| crystal | space group | system | functional | remark | result | experimental value |
|---|---|---|---|---|---|---|
| Nb$_6$NiPt | Pm$\bar{3}$ | - | hybrid DFT (HSE06) | - | Poisson's ratio (Hill average) 0.301; longitudinal speed of sound in a polycrystal 5.810 km/s; transverse speed of sound in a polycrystal 3.099 km/s; elastic Debye temperature 403.7 K | - |
| ScPdAgZn | F-43m | - | DFT-LDA | - | density of states within about 0.2 eV of the Fermi level 0.544 states/eV per atom; mean Fermi velocity 6.053 10⁵ m/s | - |
| CrMo$_3$Ru$_2$ | R$\bar{3}$m | ε$_{biax}$ = -2.4% in the (11$\bar{2}$0) plane | MACE-MPA-0 (machine-learned potential) | - | energy relative to the unstrained cell 22.26 meV/atom; mean in-plane stress, positive in tension -10.65 GPa | - |
| Ba$_3$SiO$_5$ | P$\bar{4}$3m | - | TM | - | electron effective mass 0.42 electron masses | - |
| cinnabar-type CdTe | - | ε = +1% along [1$\bar{1}$00], all other strain components zero | DD-RSH-CAM | - | calculated smallest direct gap 0.980 eV | unstrained CdTe (zincblende, F-43m): band gap 1.49 eV (298 K, direct) |
| Sr$_2$MgZn | Cmmm | - | DFT (PBEsol) | - | volume 31.4 Å³ per atom | - |
| W$_2$SeS$_2$Te | Cm | +1% axial strain in the [001] direction | HSE12s | - | calculated band gap 0.67 eV | - |
| La$_2$PdAgGe$_2$ | P$\bar{6}$m2 | - | r2SCAN+SOC | - | density of states within about 0.2 eV of the Fermi level 0.513 states/eV per atom | - |
| Hf$_2$Co | P$\bar{3}$m1 | - | MS1 | - | calculated band gap 0.00 eV | Hf2Co (E9_3, Fd-3m): band gap 0 eV (a metal, no gap) |
| Y$_2$TeH$_4$ | R$\bar{3}$m | - | DFT-LDA | - | lowest optical phonon at the zone centre (negative if imaginary) 115.1 cm⁻¹ | - |
| NiSi$_2$P$_3$ | Imm2 | +2% axial strain in the [100] direction | PBEsol+DMFT | - | largest lasting moment of a d shell in the paramagnet 0.109 μB; largest instantaneous moment of a d shell 0.989 μB; mass enhancement of the quasiparticles 1.283 | - |
| MgHgZn$_2$Se$_4$ | P$\bar{4}$m2 | ε$_{biax}$ = -4.5% in the (001) plane | hybrid DFT (HSE06) | without LO-TO splitting | highest zone-center phonon 344 cm⁻¹ | - |
| Cs$_2$PuCl$_6$ | P$\bar{3}$m1 | ε$_{biax}$ = +1.6% in the (11$\bar{2}$0) plane | DFT (PBEsol) | - | lattice constant a 7.443 Å; lattice constant c 6.125 Å; density 4.135 g/cm³; mean distance to the nearest neighbour 2.813 Å; shortest distance from Cs to its first shell of neighbours 3.656 Å; longest distance from Cs to its first shell of neighbours 3.776 Å | unstrained Cs2PuCl6 (K2GeF6 type, P-3m1): a = 7.43, c = 6.03 Å (powder) |
| SnGe$_3$SeS$_2$Te | Pm | - | r2SCAN+rVV10 | - | density 5.086 g/cm³; mean distance to the nearest neighbour 2.534 Å; lattice constant a 4.739 Å; lattice constant b 3.860 Å; lattice constant c 10.84 Å; β of the conventional cell 90.47 ° | - |
| chalcopyrite CuGaTe$_2$ | I$\bar{4}$2d | - | optB88-vdW | - | volume 29.0 Å³ per atom | - |
| Co$_2$NiAl | P4/mmm | -1% axial strain in the [110] direction | PET-OMat-S (machine-learned potential) | - | lowest optical phonon at the zone centre (negative if imaginary) 171.3 cm⁻¹ | - |